Simulation summary

Crystal	System	Method	Remark	Result
hydroxylated hexagonal La2O3(0001) (10.0 OH/nm²)	O atom (in C4H10AlO; bonded to C and Al, and to La of the surface; accepting 2 H bonds from O) of the adsorbed product of the step O-H* + AlMe2(OiPr) → O-AlMe(OiPr)* + CH4, θ = 0.83 nm⁻²	r2SCAN ΔSCF on r2SCAN+rVV10 geometries	its lab check passed, but had no case like this; one of several forms of this termination; the surface is metastable, as it has a lower form; the substrate's O line converged slowly; the product may have lower forms; a little less sure, as it converged slowly	ΔBE(O 1s) vs. the substrate peak 2.95 eV; screening component of the substrate-referenced oxygen 1s binding-energy shift 1.45 eV
a-InGaZnO (In:Ga:Zn = 2:1:1)	O atom (of a hydroxyl; neighbours In at 2.08 Å (which has 6 O), In at 2.29 Å (6 O), In at 2.51 Å (7 O); H at 0.982 Å; 0.98 Å from the defect) at interstitial H (charge +1; as a hydroxyl; nearest metals Zn at 2.5 Å, In at 2.5 Å, Ga at 2.7 Å, In at 2.7 Å and In at 2.9 Å)	r2SCAN ΔSCF	a learned potential made the glass; includes a lasting rearrangement of the glass; without the cell's charged background, about 0.2 eV higher per unit of positive charge	core-electron binding energy shift ΔCEBE of O 1s from the O mean in the defect-free film 0.73 eV
HfO2/SiO2 gate stack on Si(110)	O atom (bonded to 1 Si at 1.63 Å and 2 Hf at 2.10 to 2.40 Å; 2.3 Å from the defect's centre; 0.3 Å into the amorphous HfO2 from the SiO2/HfO2 interface nearest the channel's upper face) at an O vacancy (charge 0; 0.9 Å into the amorphous HfO2 from the SiO2/HfO2 interface nearest the channel's upper face) in a stack	HSE06 ΔSCF	atoms' shifts narrowly missed their lab check; one small model of the interface	O 1s CLS vs. the same atom with the defect absent 0.35 eV
Si0.5Ge0.5(100)-p(2×2) (clean, asymmetric-dimer model)	O atom (bonded to H and C) of intact adsorbed acetylacetone (enol), θ = 0.82 nm⁻²	HSE06 ΔSCF on r2SCAN+rVV10 geometries	not checked against measurements; one random arrangement of the alloy	O 1s XPS chemical shift vs. O bonded to H and C in gaseous acetylacetone -1.73 eV
bare silicon (111) in the adatom and rest-atom (2×2) reconstruction	O atom (bonded to H and C, and to Si of the surface) of intact adsorbed MeOH, θ = 0.65 nm⁻²	HSE06 ΔSCF on r2SCAN+rVV10 geometries	not checked against measurements; the real surface's full reconstruction is left out; less sure, as electrons probably drifted into a level that the hole pulls down	ΔBE(O 1s) vs. O bonded to H and C in MeOH(g) 0.80 eV
SiO2/Si(110)	O atom (bonded to 2 Si at 1.64 Å with an angle of 124°; 2.7 Å from the defect's centre; 3.6 Å into the amorphous SiO2 from the interface) at a Si dangling bond (backed by three O) with added OH (charge 0; 4.5 Å into the amorphous SiO2 from the interface) in a stack	PBEsol ΔSCF on HSE06 geometries	atoms' shifts narrowly missed their lab check; one small model of the interface	O 1s CLS vs. the same atom with the defect absent 0.37 eV; O 1s chemical shift due to initial-state effects, relative to the same atom in the defect-free system 0.43 eV; final-state component of the O 1s CLS vs. the same atom in the defect-free cell -0.06 eV
ZnO(0001) (wurtzite, hydroxylated, 5.6 bridging OH/nm²)	O atom (in HO2; bonded to H and O, and to Zn of the surface; accepting an H bond from O, donating an H bond to O) of reacted H2O2 (split into HO2 (on Zn) and H (on O)), θ = 0.92 nm⁻²	HSE06 ΔSCF on r2SCAN+rVV10 geometries	not checked against measurements; the slab has an unscreened polarization field; other products may be lower	O 1s BE shift (ref. O bound to H and O in H2O2 gas) -5.33 eV
bare β-Si3N4(0001)	O atom (in C5HF6O2; bonded to C, and to Si of the surface; one of 2 alike) of reacted hexafluoroacetylacetone (enol) (split into C5HF6O2 (on N and Si) and H (on N)), coverage 0.67 per nm²	r2SCAN ΔSCF on r2SCAN+rVV10 geometries	not checked against measurements; the surface is metastable, as it has a lower form; other products may be lower	O 1s XPS binding-energy shift relative to O bonded to C in gaseous 1,1,1,5,5,5-hexafluoro-2,4-pentanedione -1.27 eV; initial-state part of the O 1s shift (relative to O bonded to C in gaseous Hhfac) -0.21 eV; core-hole screening contribution to the O 1s shift relative to O bonded to C in gaseous 1,1,1,5,5,5-hexafluoropentane-2,4-dione -1.06 eV
a-Al2O3 on a-InGa3Zn2O8	O atom (bonded to 1 H at 0.99 Å, 1 Al at 1.83 Å and 1 Ga at 1.96 Å; bonded to the added H; at the interface) at an O vacancy with added 2 H (charge +4; 0.7 Å into the amorphous InGa3Zn2O8 from the interface) in a stack	PBEsol ΔSCF on HSE06 geometries	atoms' shifts narrowly missed their lab check; one small model of the interface; includes a wider rearrangement of the stack; the passivant doesn't stay bonded at the defect	core-level O 1s binding-energy shift (relative to the mean line inside the atom's own layer without the defect) 2.41 eV; initial-state part of the O 1s shift (relative to the mean line inside the atom's own layer without the defect) 1.33 eV; final-state (screening) part of the O 1s shift (relative to the mean line inside the atom's own layer without the defect) 1.08 eV
amorphous In-Zn-O with In:Zn = 2:1	O atom (neighbours In at 2.03 Å (which has 4 O), In at 2.05 Å (4 O), In at 2.17 Å (6 O); 2.59 Å from the defect) at an O vacancy (charge +2; the missing O was bonded to 4 In; nearest metals In at 2.4 Å, In at 2.5 Å, In at 2.5 Å, In at 2.7 Å and Zn at 3.5 Å)	HSE06 ΔSCF on r2SCAN geometries	not checked against measurements; a learned potential made the glass; without the cell's charged background, about 0.2 eV higher per unit of positive charge	core-electron binding energy shift ΔCEBE of O 1s from the O mean in the defect-free film 0.27 eV
HfO2 (amorphous, 6.7 surface OH per nm²)	O atom (in C9H21O3Ti; bonded to C and Ti, and to Hf of the surface) of the adsorbed product of the step O-H* + Ti(OiPr)4 → O-Ti(OiPr)3* + iPrOH, θ = 0.84 nm⁻²	PBEsol ΔSCF on r2SCAN+rVV10 geometries	not checked against measurements; one small patch, and a learned potential made the glass; the product may have lower forms	O 1s core-level shift (CLS) vs. O bonded to C and Ti in gas-phase Ti(OiPr)4 -0.82 eV
HfO2/SiO2 gate stack on Si0.5Ge0.5(001) biaxially strained to Si	O atom (bonded to 2 Si at 1.65 to 1.66 Å with an angle of 139°; 2.6 Å from the defect's centre; 2.9 Å into the amorphous SiO2 from the Si0.5Ge0.5/SiO2 interface at the channel's upper face) at an O vacancy (charge 0; 2.3 Å into the amorphous SiO2 from the Si0.5Ge0.5/SiO2 interface at the channel's upper face) in a stack	PBEsol ΔSCF on HSE06 geometries	atoms' shifts narrowly missed their lab check; one small model of the interface; the alloy is an ordered stand-in	ΔBE of O 1s (reference: mean line inside the a-SiO2 on top of the channel, defect absent) -0.40 eV; initial-state part of the O 1s shift relative to the mean line inside the amorphous SiO2 on the channel's upper face without the defect -0.11 eV; final-state (screening) part of the O 1s shift relative to the mean line inside the amorphous SiO2 on the channel's upper face without the defect -0.29 eV